Mo6Fe3NiN2 in P21, (100) surface by r²SCAN => molecular NH3 adsorption energy (DFT, r2SCAN) -1.24 eV
Na4HgSe3 in No. 9, (100) face by r2SCAN+rVV10 (remark: perhaps lowered by a distortion) => surface energy γ 0.3 J/m²
Sr2PdGe in No. 38 by r2SCAN+rVV10 => average volume per atom 29 Å³/atom
LiScCr2O8 in No. 119 by r2SCAN+U => B_0 101 GPa
triclinic CaSi2O5 by an estimate of Eu²⁺'s light (r2SCAN+U ΔSCF and a learned potential's force constants) => estimated Eu²⁺ Stokes shift 0.36 eV, estimated Eu(II) PL linewidth at T = 300 K 253 meV
ZrFe3Ge2 in No. 191 by r²SCAN => largest atom-resolved magnetic moment 2.61 Bohr magnetons, spontaneous magnetization 0.00 T, unsigned degree of spin polarisation at E_F 0.00 %, min(E_non-FM) − E_FM -101 meV per magnetic atom
Sr2ScO3 in No. 71 by r²SCAN => magnetic moment per atom 0.0 μB/atom
NiAs-type CuSn by r²SCAN => magnetic moment per atom 0.0 μB/atom
Zn2SnGeAs4 in No. 82, face: (0 0 1) by a learned potential, on slabs that it relaxed and DFT didn't => weighted surface energy ⟨γ⟩ from the Wulff construction (slabs optimised with an ML potential, not with DFT) 0.89 J/m², percentage area of the dominant form in the equilibrium habit, from slabs optimised with a machine-learned interatomic potential and not DFT 32 %, equilibrium morphology flatness from MLFF-optimised slabs without DFT re-optimisation 1, elongation of the Wulff polyhedron based on surface slabs relaxed by a machine-learned force field instead of DFT 1.06, Wulff particle sphericity Ψ (surface slabs relaxed by a machine-learning force field, not DFT) 0.96, area fraction of {001} facets in the Wulff shape (MLIP-relaxed slabs, no DFT relaxation) 1 %
Lu12RuTa3O28 in No. 5 by HSE06 => calculated bandgap energy 2.7 eV
CaAl5 in No. 63 by r2SCAN, from the Fermi surface => mean intraband plasma frequency 4.92 eV
MgAl2SnN4 in No. 31 by r²SCAN => magnetic moment per atom 0.0 μB/atom